* titanium palladium telluride (TiPdTe4) [P-3m1, #164], neutral Ti_Pd defect, periodic cell with 24 atoms: r2SCAN meta-GGA density of states N(E) averaged over approximately E_F ± 0.4 eV 0.579 states/eV per atom
* lanthanum aluminum silicide (La2AlSi) [Amm2, #38], (010) slab, d_slab = 4.5 Å: r2SCAN+SOC vacuum work function 2.89 eV
* tetragonal diiron boride, O_B defect, with 25% oxygen: PBEsol+U+SOC density of states N(E) averaged over approximately E_F ± 0.4 eV 0.324 states/eV per atom, net spin magnetization integrated over the cell 22.74 μB, maximum local spin moment 2.982 μB, magnitude of the largest atomic orbital magnetic moment 0.231 μB
* W2RuPt [I4/mmm], (100) surface, 5.8 Å film: r2SCAN meta-GGA density of states N(E) averaged over approximately E_F ± 0.2 eV 0.947 states/eV per atom
* intermetallic Fe2Pt2Ni3 [I4/mmm, #139]: DFT (PBEsol) compression modulus 229 GPa
* chalcopyrite magnesium germanium phosphide, Si_Mg defect, on 1 of 8 sublattice sites: HSE06 hybrid DFT theoretical gap between the highest occupied and lowest unoccupied levels 0.000 eV
* CdCaPH [P63mc, #186]: PET-MAD-S 1.6 (machine-learned potential) elastic constant C44 38.18 GPa, Hill-averaged Poisson ratio 0.220, longitudinal sound speed in the polycrystalline material 4.974 km/s, transverse sound velocity v_t of the polycrystalline aggregate 2.979 km/s, elastic Debye temperature θ_D 367.7 K
* strontium cobalt silicide (SrCoSi) [P4/nmm, #129], (100) slab, d_slab = 9.7 Å: mBEEF vacuum work function 3.21 eV
* ordered In0.6Ga0.4As(100) slab [C2, #5], d_slab = 18.7 Å: DFT-LDA theoretical smallest direct gap 0.618 eV
* MgS (magnesium sulfide) [Pmmn, #59], neutral V_Mg defect (site 2 of 2), periodic cell with 72 atoms: r2SCAN+D4 theoretical largest E_g near the Fermi energy 3.386 eV, theoretical gap between the highest occupied and lowest unoccupied levels 0.000 eV
* lanthanum tin oxide (La4Sn2O) [I4/mmm, #139]: OFR2 (remark: doubtful: it includes the strain energy of another functional's geometry) formation energy from the elements -1.42 eV atom⁻¹
* platinum gallium arsenide (Pt5GaAs) [P4/mmm, #123], neutral Pt_As defect, periodic cell with 28 atoms: HISS density of states N(E) averaged over approximately E_F ± 0.4 eV 0.372 states/eV per atom